Computed values

The (113̄) surface of ordered ZnTe₀.₅S₀.₅ (No. 8) (Zn₂TeS termination above Zn₂TeS, from the bulk band edges) was studied in r²SCAN, where its IP equals 5.44 eV.

The (210) surface of K3AuO (Pm-3m) (ending in KAu over K2O, from the bulk band edges) was studied in HSE06, where its IP equals 3.25 eV.